Simulation summary

At the r²SCAN+rVV10 level, a-SiCNH (atomic ratio Si:C:N:H = 29:36:9:26, 1.934 g/cc) (remark: a learned potential made the glass) shows a 300 K min. thermal conductivity (Cahill-Pohl) of 1.4 W/mK, a high-T Cahill-Watson-Pohl minimum thermal conductivity of 1.8 W/mK, a longitudinal sound speed cL of 7.75 km/s and a transverse sound velocity vt of 4.74 km/s.